Computed values

[r²SCAN+rVV10] LiAl2Br6Cl (P21, monoclinic): shear modulus = 5 GPa, Young's modulus = 13 GPa
[DFT-PBE] EuRe2B6 (Immm, orthorhombic): shear modulus = 147 GPa, Young's modulus = 369 GPa
[DFT (r2SCAN)] WOs2Rh2 (P63/mmc, hexagonal): shear modulus = 164 GPa, Young's modulus = 425 GPa
[r²SCAN+rVV10] YHTe (P-6m2, hexagonal): shear modulus = 57 GPa, Young's modulus = 137 GPa
[DFT-PBE] Lu2IrPt (Fm-3m, cubic): shear modulus = 42 GPa, Young's modulus = 115 GPa
[DFT-PBE] NaPd3O4 (Pm-3n, cubic): shear modulus = 56 GPa, Young's modulus = 151 GPa
[DFT (r2SCAN)] LaPdIn4 (Cmcm, orthorhombic): shear modulus = 31.8 GPa, Young's modulus = 83 GPa
[DFT-PBE] perovskite YVO3 (Pnma, orthorhombic): shear modulus = 72 GPa, Young's modulus = 192 GPa